1. K2LiBi [Cmcm]: r2SCAN+rVV10 hole mass (along a) 1.4 m_e, hole mass (along c) 2.2 m_e, hole mass (along b) 4.7 m_e
2. BaMgAg2 [R3m]: r²SCAN reflectance (450 nm) 61 %, reflectance (550 nm) 65 %, reflectance (633 nm) 70 %, reflectance (650 nm) 70 %